Computed values

RuAl(110) with 1.0 F per nm² on its terrace, etch step *RuF + *F → RuF2(g) (the Ru is an adatom, and takes F from the terrace), 1.00 nm² supercell by RPBE//r²SCAN+rVV10 (remark: not checked against measurements; its electronic state is in doubt; r2SCAN+rVV10's magnetism here may be an artefact; the open-shell product is less sure) → max_(i<j) (Ej − Ei) along the reaction path, including desorption 3.55 eV
bare monoclinic HfO2(-111), reaction InMe2* → InMe* + Me* (further dissociation; following InMe3 → InMe2* + Me*; the grafted In is bonded to two O of the surface), 1.31 nm² cell by rev-vdW-DF2//r²SCAN+rVV10 (remark: not checked against measurements) → energy barrier 1.14 eV, reverse activation energy 0.02 eV
amorphous form of Ga2O3, Ga atom (bonded to 5 O; 3.10 Å from the defect) at interstitial H (charge -1; as a hydroxyl; nearest metals Ga at 2.3 Å, Ga at 2.5 Å, Ga at 2.7 Å, Ga at 2.8 Å and Ga at 3.0 Å) by DFT (r2SCAN) (remark: not checked against measurements; a learned potential made the glass; metals trap two of the electrons; includes a lasting rearrangement of the glass; without the cell's charged background, about 0.2 eV higher per unit of positive charge; with the core hole its sign may differ) → initial-state chemical shift of the Ga 1s binding energy from its mean in the defect-free film 0.11 eV, change in the atom's initial-state Ga 1s binding energy on introducing the defect 0.28 eV
V_Ge near the SiO2/Si0.5Ge0.5(001) interface with Si0.5Ge0.5 coherently strained to Si, 9.0 Å deep on the Si0.5Ge0.5 side of interface 2, site with 2 Ge and 2 Si bonds, EF = E_VBM(Si0.5Ge0.5), μ from Ge by DFT (r2SCAN) (remark: one site in one model; not converged with the cell's size; not checked against measurements) → formation energy of the defect with charge q = -1 3.21 eV
gas-phase silylation MoH2Cp2 + Si2Cl6 → MoH(SiCl3)Cp2 + SiHCl3 by ωB97M-V//ωB97X-D3(BJ) (remark: not checked against measurements; part of the path wasn't followed, so the barrier may be higher) → activation enthalpy ΔH‡ at 298 K for the singlet pathway from isolated reactants 80.3 kJ mol⁻¹
a 3-atom Mg cluster on monolayer 1T-HfS2, unreacted with the surface by DFT (PBEsol) (remark: the same calculation in r2SCAN+rVV10 missed its lab check) → total energy difference, heaped or upright configuration minus flat-lying configuration 0.17 eV
amorphous 1:1:2 indium-gallium-zinc oxide, O atom (bonded to 4 Zn; 3.06 Å from the defect) at an O vacancy holding one H (charge +1; as H on metal; the missing O was bonded to 2 Ga and 1 Zn; nearest metals Ga at 1.7 Å, Zn at 2.1 Å, Ga at 2.4 Å, Zn at 3.5 Å and Zn at 3.6 Å) by DFT (r2SCAN) (remark: not checked against measurements; a learned potential made the glass; without the cell's charged background, about 0.2 eV higher per unit of positive charge; with the core hole its sign may differ) → initial-state chemical shift of the O 1s binding energy from its mean in the defect-free film 0.20 eV, change in the atom's initial-state O 1s binding energy on introducing the defect 0.18 eV
quartz (silicon dioxide) [P3_221, no. 154], Os-on-Si substitution, charge -1, spin 3/2, about C2 symmetry, nucleus: O with 1 Si at 1.60 Å and 1 Os at 1.93 Å, 1.93 Å from the atom with the most spin, mean of 2 alike by hybrid DFT (HSE06) → ¹⁷O HFC principal value Aii (lowest in magnitude) -3.75 MHz, oxygen-17 hyperfine interaction tensor eigenvalue with the middle absolute value 7.91 MHz, largest-magnitude principal value of the ¹⁷O hyperfine tensor -8.69 MHz, core correction A1c to the ¹⁷O Fermi-contact hyperfine coupling 6.60 MHz
boundary diffusion of the substitutional-Cl/Ir-site-vacancy pair along the Σ3 (112) symmetric tilt boundary with [1-10] tilt axis in CsCl-type IrAl by DFT (PBEsol) (remark: not checked against measurements; a lower path may exist) → activation energy for migration along [1-10] 4.97 eV
substitutional W on the Ta site 3.3 Å below the N-terminated ε-TaN(10-11) surface by BEEF-vdW on rescaled rev-vdW-DF2 geometries (remark: the same calculation in rev-vdW-DF2 missed its lab check on pure metals) → E_sub (W replacing Ta, solid W and Ta as references) 1.45 eV
RhCl(CO)2 on Al-precovered Rh(111) (11.9 Al/nm²), supercell area of 1.01 nm² by rev-vdW-DF2 (remark: a bond is so stretched that an adsorbate may be little more than its pieces; an adsorbed state may be short-lived; it may split as it lands; the search may have missed a lower arrangement of the layer) → d_min(Rh–Al), adsorbate Rh to surface Al 2.50 angstrom, d_min(Cl–Al), adsorbate Cl to surface Al 2.22 angstrom, r_max(Rh–C), adsorbate-internal bonds 1.93 angstrom, C-O bond length of the adsorbed species 1.15 angstrom
amorphous In-Ga-Zn oxide (In:Ga:Zn = 1:4:1), O atom (bonded to 1 In, 1 Ga and 1 Zn; 3.41 Å from the defect) at an O vacancy holding two H (charge +2; as one H on metal and a hydroxyl; the missing O was bonded to 1 In, 1 Ga and 1 Zn; nearest metals Ga at 2.0 Å, In at 2.2 Å, Zn at 2.2 Å, Ga at 3.2 Å and Ga at 3.8 Å) by LAK on r²SCAN geometries (remark: such values missed their lab check; a learned potential made the glass) → C_Q(¹⁷O) 5.49 MHz
bixbyite indium sesquioxide, Li-on-In substitution, C2 In site, +1 charge, spin-polarized with 1 unpaired electron(s) by DFT (PBEsol) → on-site IFC of Li (softest axis) 1.7 eV/Å², middle eigenvalue of the on-site force-constant matrix of Li 3.2 eV/Å², largest eigenvalue of the on-site force-constant matrix of Li 4.3 eV/Å²
SiH3Cl* → SiH2Cl* + H* on Mo-precovered, Si-terminated tetragonal MoSi2(112) (19.4 Mo/nm²), supercell area of 1.24 nm² by harmonic transition-state theory on RPBE//rev-vdW-DF2 (remark: the path may rise further; only an estimate, as no saddle converged) → log10 of the reaction probability per gas-surface collision at 300 °C -2.6
cubic Y2O3 [Ia-3], Si on Y's site next to interstitial O, charge +1, C1 symmetry, local vibrational mode: the highest of 5, mainly a stretch of O-O by DFT (r2SCAN) → KE(defect O)/KE(mode) 0.49, normalised kinetic energy distribution (KED) weight in the mode for a neighbouring O atom 1.47 Å away from the defect's O 0.37, KE(defect Si)/KE(mode) 0.08, fractional contribution to the kinetic energy of the mode from one oxygen atom located 1.65 Å from the defect silicon 0.04, tilt of the defect O atom's oscillation direction away from ⟨110⟩ 17 deg
gas-phase dissociation ZrH(NHMe)3 → Zr(NHMe)3 + H by CCSD(T)//ωB97X-D3(BJ) (remark: not checked against measurements) → energy required to break the bond at T = 0 K 3.18 eV
ScAl [Pm-3m, no. 221], suspended (110)-oriented film, 0.72 nm in thickness,, number of atomic layers N = 3 by RPBE on rescaled r²SCAN geometries → density of states at the Fermi level 1.10 states/(eV atom)
(V_N + 2H) defect near the interface of Si3N4 on the polar surfaces of GaN, 6.0 Å into the GaN from its (000-1) nitrogen-face interface with Si3N4 (interface 2) by hybrid DFT (HSE06) (remark: one site in one model; this method missed its lab check) → Fermi-contact term A_iso for Ga-69, atom of highest spin density, q = 0 898.4 MHz
amorphous Al2O3/amorphous In3GaZn2O8 heterostructure, O vacancy with added N (charge +3; spin moment 2 μB; 1.1 Å into the amorphous In3GaZn2O8 from the interface; nearest its centre are N at 0.0 Å, O at 1.2 Å and Al at 1.9 Å) in a stack by PBEsol on HSE06 geometries (remark: atoms' shifts narrowly missed their lab check; one small model of the interface; includes a wider rearrangement of the stack; atoms move off their sites) → initial-state O 1s binding energy shift due to the defect, for a single atom 1.2 Å from the defect centre 3.04 eV, initial-state Al 2p binding energy shift due to the defect, for a single atom 1.9 Å from the defect centre 1.00 eV, initial-state In 3d binding energy shift due to the defect, for a single atom 2.7 Å from the defect centre 0.60 eV, defect-induced initial-state O 1s binding-energy shift for one atom 2.9 Å from the defect center (lower-valued of 2 site types at that distance) 0.58 eV, initial-state O 1s BE shift due to the defect for the atom with the higher of 2 distinct values 2.9 Å from its center 0.72 eV, defect-induced ΔEB(O 1s) (initial state, one atom 3.0 Å from the defect center, 3rd highest of 3 distinct values there) 0.24 eV
gaseous GeH3(NEtMe), name: (ethylmethylamino)germane by binary-encounter-Bethe (BEB) theory on Hartree-Fock orbitals with an ωB97M-V threshold (remark: this method missed its lab check) → maximum total electron-impact ionization cross section 14.8 Å²
iridium [Fm-3m, no. 225], cleavage fracture on a (111) plane decorated with Be_Ir substitutional defects, Γ_Be = 3.91 nm⁻² (1 per 4 primitive 2D cells), cell charge q = 0, cut between atomic planes spaced by 2.22 Å, post-cleavage state with Be on the geometry-optimized surface by DFT (r2SCAN) → net Bader charge of beryllium 1.54 e, closest Be-Ir contact 2.493 angstrom, height of beryllium relative to the outermost substrate atom -0.16 angstrom
amorphous GaZnO_x (Ga/Zn = 1/5), Zn atom (bonded to 4 O; 3.88 Å from the defect) at interstitial H (charge +1; as a hydroxyl; nearest metals Ga at 2.5 Å, Zn at 2.6 Å, Zn at 2.9 Å, Zn at 2.9 Å and Zn at 3.0 Å) by LAK on r²SCAN geometries (remark: such values missed their lab check; a learned potential made the glass) → C_Q(⁶⁷Zn) -19.2 MHz
one Nb atom adsorbed on bare NiSi(010) (Pnma, b < a and b < c) by rev-vdW-DF2 (remark: the same calculation in r2SCAN+rVV10 missed its lab check on barriers; the adatom is only metastable, as it can enter the surface; the thin slab distorts; the surface is metastable, as it has a lower form) → lowest hopping diffusion barrier 1.993 eV
zinc-blende SiGe [F-43m, no. 216], complex formed by a Ga-on-Si substitution and a P-on-Ge substitution, an ordered alloy, charge 0, C3v symmetry, local vibrational mode: the 3rd highest of 4, mostly of atoms other than the defect's P, 2-fold degenerate, in a phonon gap by DFT (r2SCAN) → fraction of the mode's kinetic energy on a Ga atom 2.44 Å from the defect's P atom 0.51, modal KE fraction (nearby Ge, maximum of 3 values) 0.13, fractional contribution of a nearby germanium atom to the kinetic energy of the mode (2nd highest of 3 such contributions) 0.13, fractional contribution of a nearby germanium atom to the kinetic energy of the mode (3rd highest of 3 such contributions) 0.13
interstitial oxygen in amorphous indium gallium oxide (In:Ga = 2:1), at a site where it rests at charge 0 as a peroxide ion, with O bonded to In at 2.18 Å, In at 2.23 Å, In at 2.26 Å, and O bonded to In at 2.17 Å, In at 2.43 Å, In at 2.56 Å, Fermi level at the conduction band minimum, against ½O2 by DD-PBE0 (remark: a learned potential made the glass; not checked against measurements, and a related check on crystals missed; one site in one model) → formation energy at charge -2 -1.53 eV
bare Cu(111), N atom (bonded to 2 C and Ti; N-C 1.45 to 1.46 Å, N-Ti 1.91 Å) of intact adsorbed Ti(NMe2)4, coverage 0.67 per nm² by PBEsol ΔSCF on r²SCAN+rVV10 geometries (remark: not checked against measurements) → N 1s BE shift vs. N bonded to 2 C and Ti in Ti(NMe2)4(g) (adsorbate-free surface WF added) 0.22 eV
reaction Si2H6(a) + Br(a) → SiH3SiH2(a) + HBr(a) on Sc/Si-terminated (010) ScSi (axis setting c < a < b) by RPBE//rev-vdW-DF2 (remark: not checked against measurements) → reaction energy with each species adsorbed separately 2.25 eV
pair of Cl-on-S defects facing each other across a suspended 2H-WS2 monolayer by r²SCAN+rVV10+SOC (remark: such values missed their lab check) → (+2/+1) charge transition level above the VBM -0.02 eV, (+2/+1) charge transition level below the CBM 1.73 eV, position of the +2/+1 defect transition level relative to E_vac -5.74 eV, (+1/0) charge transition level above the VBM 0.75 eV, (+1/0) charge transition level below the CBM 0.96 eV, position of the +1/0 defect transition level relative to E_vac -4.97 eV
(EtCp)Rh(CO)2 + HCl gas-phase protolysis to RhCl(CO)2 + EtCpH, EtCpH: 1-ethylcyclopentadiene by ωB97M-V//ωB97X-D3(BJ) (remark: this method missed its lab check on activation energies; the saddle lies below the separated products) → activation enthalpy ΔH‡ at 298 K for the singlet pathway from isolated reactants 97.8 kJ mol⁻¹
single Sr impurity in porous organosilicate glass (SiCOH) with methyl groups numbering two-thirds of the Si atoms, charge state q = +2, arithmetic mean over cells by r²SCAN+rVV10 on r²SCAN geometries (remark: not checked against measurements; the glass is a bond-switching model) → overall barrier to travel 10 Å from the most stable position 1.38 eV
AlN(0001), with three F for every four top Al atoms, surface Al atom (bonded to 3 N, and to Cl of the adsorbate; 1.8 Å below the adsorbate-free surface's top heavy atom) beside intact adsorbed SiMe3Cl, coverage 1.00 per nm² by r²SCAN ΔSCF on r²SCAN+rVV10 geometries (remark: its lab check passed, but had no case like this; the slab has an unscreened polarization field; the slab's own field lowers the top's lines by roughly 0.55 eV against the substrate's; at best metastable, as a reacted form is lower; a bond of the surface opens) → EB(Al 2p3/2) − EB(substrate Al 2p3/2) 0.48 eV, initial-state contribution to the Al 2p3/2 core-level shift relative to the substrate peak 0.40 eV
Si-O bond breaking by the HF/H3O⁺ pair in the water-solvated Si(CH3)2(OH)-OSiH3 cluster model of a low-dielectric-constant organosilicate, explicit solvation by 3 extra waters, 1 molar etchant in preassociated form, direct channel, not via an adduct by ωB97M-V/C-PCM//B3LYP-D4 (remark: this method missed its lab check) → Gibbs free energy barrier at 25 °C (largest rise from the reactants or any preceding minimum) 80.8 kJ mol⁻¹, log10(k_Eyring/s⁻¹) per bond at 25 °C with 1 mol/L pre-associated etchant -1.4